{"formula": "In₅GaTe₆", "case": "free-standing 2D crystal", "xc": "PET-OMat-S+D3(BJ) (machine-learned potential)", "remark": "doubtful: the cell and its end members may not have kept one structure", "enthalpy of mixing from the two-dimensional end members GaTe and InTe of the same structure type [meV per atom]": 4.745}
{"formula": "Rh₂CdPbGe₂", "sg": "Cm, monoclinic", "xc": "DFT (PBE)", "avg. distance from Pb to its 15 NNs [Å]": 3.198, "avg. distance from Ge to its 15 NNs [Å]": 3.178}
{"formula": "A7 Sb", "case": "(112̄0) facet, 6.6 Å film", "xc": "MACE-MPA-0 (machine-learned potential)", "E_surf [J m-2]": 0.4}
{"formula": "SrCu₃Sn₄O₁₂", "sg": "Im3̄, cubic", "case": "Ag on the Cu site, 1 in 6", "xc": "PBE+U", "theoretical largest eigenvalue gap in the neighborhood of the Fermi level [eV]": 0.969, "theoretical HOMO-LUMO gap [eV]": 0.000}
{"formula": "MoCoSi", "sg": "Pnma", "xc": "MACE-MPA-0 (machine-learned potential)", "V/N [A^3/atom]": 12}
{"formula": "Hf₂TeSeS₂", "case": "free-standing 2D crystal", "xc": "r2SCAN meta-GGA", "enthalpy of mixing from the two-dimensional end members HfSeS and HfTeS of the same structure type [meV per atom]": 0.829}
{"formula": "Mg2ZnO3", "sg": "P2/m", "case": "Au substituting for Zn, 1 in 8", "xc": "r2SCAN+rVV10", "remark": "doubtful: it includes the strain energy of another functional's geometry", "substitutional energy [eV]": 5.4}
{"formula": "NiAl", "sg": "C2/m, monoclinic", "case": "(100) facet, 21.4 Å film", "xc": "vdW-DF-C09", "remark": "doubtful: it includes the strain energy of another functional's geometry", "E_surf [J m-2]": 2.4}